{"formula": "Ge1 Ir2 Zn1", "sg": "Fm3̄m", "xc": "r²SCAN", "density [g/cm³]": 15.72, "energy above competing phases [meV/atom]": 90, "cohesive energy [eV/atom]": 5.08, "states at Fermi level [per eV per atom]": 0.30}
{"formula": "Pb1 Pd1 Rh1 Sb1", "sg": "P3m1", "xc": "GGA-PBEsol", "density [g/cm³]": 11.13, "states at Fermi level [per eV per atom]": 0.47}
{"formula": "B2 C1 Ti2", "sg": "P6₃/mmc", "xc": "r²SCAN", "density [g/cm³]": 4.67, "cohesive energy [eV/atom]": 6.92, "states at Fermi level [per eV per atom]": 0.108}
{"formula": "Ca1 Pt1 Sr1", "sg": "F4̄3m", "xc": "GGA-PBEsol", "density [g/cm³]": 6.04, "states at Fermi level [per eV per atom]": 0.17}
{"formula": "Cu2ScIrS4", "sg": "Pm", "xc": "r²SCAN", "density [g/cm³]": 6.03, "energy above competing phases [meV/atom]": 113, "cohesive energy [eV/atom]": 4.69}
{"formula": "Ca1 Na1 P2 Pt2", "sg": "P3̄m1", "xc": "GGA-PBE", "density [g/cm³]": 6.94, "energy above competing phases [meV/atom]": 5, "cohesive energy [eV/atom]": 4.33, "states at Fermi level [per eV per atom]": 0.58}
{"formula": "Cu3 Na3 P2", "sg": "R3̄m", "xc": "GGA-PBEsol", "density [g/cm³]": 3.70}
{"formula": "Ga8S9", "sg": "P-3m1", "xc": "r²SCAN", "density [g/cm³]": 3.73, "energy above competing phases [meV/atom]": 23, "cohesive energy [eV/atom]": 3.67}
{"formula": "Al1 F1 Li2 O2", "sg": "P3̄m1", "xc": "r²SCAN", "density [g/cm³]": 3.19, "cohesive energy [eV/atom]": 5.25}
{"formula": "Po1 Y1", "sg": "Fm3̄m", "xc": "r²SCAN", "density [g/cm³]": 7.78, "energy above competing phases [meV/atom]": 79, "cohesive energy [eV/atom]": 4.27, "states at Fermi level [per eV per atom]": 0.69}
{"formula": "Bi2 F1 Sn1 Te2", "sg": "P3̄m1", "xc": "r²SCAN", "density [g/cm³]": 7.09, "energy above competing phases [meV/atom]": 118, "cohesive energy [eV/atom]": 2.85}
{"formula": "Li1 N2 W1", "sg": "P6₃/mmc", "xc": "vdW-DF3-opt2", "density [g/cm³]": 9.49, "energy above competing phases [meV/atom]": 101, "states at Fermi level [per eV per atom]": 0.68}
{"formula": "Tl2I3Br", "sg": "I4mm", "xc": "r²SCAN", "density [g/cm³]": 5.67, "energy above competing phases [meV/atom]": 13, "cohesive energy [eV/atom]": 2.12}
{"formula": "Re3 V1 Zr2", "sg": "R3̄m", "xc": "DFT-LDA", "density [g/cm³]": 13.32, "states at Fermi level [per eV per atom]": 0.80}
{"formula": "O2 Se1", "sg": "P2₁2₁2₁", "measured": "O2 Se1 (selenolite, P42/mbc): density 4.16 g/cm³ (calculated from X-ray cell)", "xc": "r2SCAN+rVV10", "density [g/cm³]": 4.26, "cohesive energy [eV/atom]": 3.53}
{"formula": "Li2 N1 O2 V1", "sg": "Cmcm", "xc": "r2SCAN+rVV10", "density [g/cm³]": 2.78, "energy above competing phases [meV/atom]": 36, "cohesive energy [eV/atom]": 5.14}